r²SCAN on r²SCAN+rVV10 geometries predicts that a surface Ir atom (bonded to 9 Ir, and to Mo of the adsorbate; 0.1 Å above the adsorbate-free surface's top heavy atom; one of 2 alike) beside the adsorbed product of the step MoO2Cl* → MoO2* + Cl* (earlier: MoO2Cl2 dissociates at its bond to Cl) on bare Ir(111) slab (areal coverage of 0.98 per square nanometer) (remark: the product may have lower forms) has a Bader charge on Ir in the ground state of -0.29 e and a Bader charge of Ir with the core hole (hole charge included) of -0.42 e.